Computed values

With rigid-ion Morse (force field), we obtain for Mg₃ZnO₄ (magnesium zinc oxide) (Cmmm) (-1% biaxial strain in the (001) plane) an E_strained − E_unstrained of 2.095 meV/atom and an average in-plane stress (tensile positive) of -3.616 GPa.
Calculations on TiNbRu2 (P4/mmm) (+2% biaxial strain in the (001) plane) with MACE-MPA-0 (machine-learned potential) yield an E_strained − E_unstrained of 5.907 meV/atom and an average in-plane stress (tensile positive) of 3.494 GPa.
Calculations on a sheet of WS2 (+1% biaxial strain in its plane) with GFN1-xTB (tight binding) yield an E_strained − E_unstrained of 2.533 meV/atom and a mean in-plane 2D stress (positive = tensile) of 1.339 N/m.
With PET-MAD-S 1.6+D3(BJ) (machine-learned potential), we obtain for In₈Te₂Se₃S₃ (P3m1) (-1.6% uniaxial strain along [1-100]) an E_strained − E_unstrained of 1.350 meV/atom and a stress along the uniaxial loading direction (positive for tension) of -0.910 GPa.
Calculations on TaVO5 (P21/m) (-3% uniaxial strain along [100], other dimensions held) with PET-OMat-S (machine-learned potential) yield an E_strained − E_unstrained of 10.27 meV/atom and a stress along the uniaxial loading direction (positive for tension) of -10.51 GPa.
Calculations on α-quartz silica (P3₁21) (-1% biaxial strain in the (0001) plane) with PET-OMat-S (machine-learned potential) yield an E_strained − E_unstrained of 0.804 meV/atom and an average in-plane stress (tensile positive) of -0.980 GPa.
With rigid-ion Morse (force field), we obtain for Mg₅Zn₂O₇ (magnesium zinc oxide) (I4/mmm) (-1.2% uniaxial strain along [001]) an E_strained − E_unstrained of 1.092 meV/atom and a stress along the uniaxial loading direction (positive for tension) of -3.171 GPa.
Calculations on Ga₄AlAs₅ (gallium aluminum arsenide) (Cm) (+1% uniaxial strain along [010]) with GFN1-xTB (tight binding) yield an E_strained − E_unstrained of 0.512 meV/atom and a stress along the uniaxial loading direction (positive for tension) of 0.709 GPa.
With SevenNet-0 (machine-learned potential), we obtain for ScAlB₂N₄ (Pm) (-1% uniaxial strain along [001]) an E_strained − E_unstrained of 0.763 meV/atom and a stress along the uniaxial loading direction (positive for tension) of -2.828 GPa.
Calculations on intermetallic Co₂Al₅ (P6₃/mmc) (+3% biaxial strain in the (0001) plane, other dimensions held) with EAM (force field) yield an E_strained − E_unstrained of 11.70 meV/atom and an average in-plane stress (tensile positive) of 4.659 GPa.
With MACE-MPA-0 (machine-learned potential), we obtain for TiNbO₄ (titanium niobium oxide) (I-4m2) (+2.4% biaxial strain in the (001) plane) an E_strained − E_unstrained of 12.01 meV/atom and an average in-plane stress (tensile positive) of 6.177 GPa.
With MACE-MPA-0 (machine-learned potential), we obtain for Co4Cu3Al7 (P3m1) (+1.6% uniaxial strain along [11-20]) an E_strained − E_unstrained of 1.137 meV/atom and a stress along the uniaxial loading direction (positive for tension) of 1.677 GPa.
With Stillinger-Weber (force field), we obtain for Cd4S2SeTe (Cm) (-2% biaxial strain in the (001) plane) an E_strained − E_unstrained of 7.292 meV/atom and an average in-plane stress (tensile positive) of -2.187 GPa.
Calculations on CsCdF₂I (Pmmm) (-0.5% biaxial strain in the (001) plane) with PET-OMat-S (machine-learned potential) yield an E_strained − E_unstrained of 0.245 meV/atom and an average in-plane stress (tensile positive) of -0.285 GPa.
Calculations on GeSn5N8 (Pm) (+1% biaxial strain in the (001) plane) with DFT-PBE yield an E_strained − E_unstrained of 1.516 meV/atom and an average in-plane stress (tensile positive) of 1.488 GPa.
Calculations on LiCaP (lithium calcium phosphide) (P-62m) (-1% biaxial strain in the (0001) plane) with PET-OMAD-S+D3(BJ) (machine-learned potential) yield an E_strained − E_unstrained of 1.151 meV/atom and an average in-plane stress (tensile positive) of -1.060 GPa.